First-principles data

a monolayer of In2Se2Te adopting the α-In2Se3 structure, layer sequence Te–In–Se–In–Se from top to bottom (the polar form is the one with its fourfold metal below, in a form with sixfold metals and the middle anion off-centre, on its own relaxed lattice) was studied in DFT-LDA (remark: not checked against measurements; rough, as the gap is nearly or fully closed; the gap closes away from the polar form, so it's sensitive to the k-mesh), where its relative energy (polar phase set to zero) equals 7.82 meV per 5-atom cell. a monolayer of Ga2S2Se adopting the α-In2Se3 structure, layer sequence Se–Ga–S–Ga–S from top to bottom (relative to the fourfold-metal-below polar form, a polar AbBaC stacking on its own relaxed lattice) was studied in r2SCAN+rVV10 (remark: not checked against measurements), where its relative energy (polar phase set to zero) equals 7.86 meV per 5-atom cell.